Calculated properties

cubic AlSr₃O (space group Pm-3m, #221), neutral Sr vacancy, 40 atoms per supercell
functional: optB88-vdW
density of states within about 0.4 eV of the Fermi energy: 0.725 states/eV per atom

monoclinic Al₇Ag₅Y (space group C2, #5), neutral Al vacancy (next to 4 Ag and 6 Al), 26 atoms per supercell
functional: r²SCAN
density of states within about 0.4 eV of the Fermi energy: 0.261 states/eV per atom

monoclinic Bi₄Pt₂Rh (space group C2/m, #12), neutral antisite Bi on the Rh sublattice, 28 atoms per supercell
functional: GGA-PBEsol
density of states within about 0.4 eV of the Fermi energy: 0.490 states/eV per atom

cubic Bi₂Pd₃S₂ (space group I2₁3, #199)
functional: DFT-LDA
density of states within about 0.4 eV of the Fermi energy: 0.279 states/eV per atom

full-Heusler Co₂MnGe, Y replacing Mn, 1/8 substitution
functional: GGA-PBEsol
density of states within about 0.4 eV of the Fermi energy: 0.422 states/eV per atom
spin polarization near EF: 58.14 %
total magnetic moment per cell: 36 μ_B
maximum spin magnetic moment on a single atom: 3.080 μ_B

orthorhombic InAg₂Sr₅ (space group Fmmm, #69)
functional: r²SCAN
density of states within about 0.4 eV of the Fermi energy: 0.730 states/eV per atom

2H-Ag
functional: r2SCAN+rVV10
density of states within about 0.4 eV of the Fermi energy: 0.263 states/eV per atom

rhombohedral Ru₂BiLaO₆ (space group R3, #146), neutral O vacancy (5-fold site), 30 atoms per supercell
functional: GGA-PBEsol
remark: doubtful: the average over energy may be far from the value at the Fermi level itself, and can even change the other way
density of states within about 0.4 eV of the Fermi energy: 0.651 states/eV per atom

In3SnBi (space group P-1), Pb substituting for Sn, 1 in 6
functional: GGA-PBEsol
density of states within about 0.4 eV of the Fermi energy: 0.465 states/eV per atom

omega-WB₂, Sn replacing W, 1/16 substitution
functional: r²SCAN
density of states within about 0.4 eV of the Fermi energy: 0.274 states/eV per atom

Ca5Cu2Cd (space group Fmmm)
functional: HSE
density of states within about 0.4 eV of the Fermi energy: 0.560 states/eV per atom

monoclinic BiSbTe₃ (space group C2/m, #12), P replacing Te (next to 4 Te), 16.7% P-doped
functional: GGA-PBEsol
density of states within about 0.4 eV of the Fermi energy: 0.432 states/eV per atom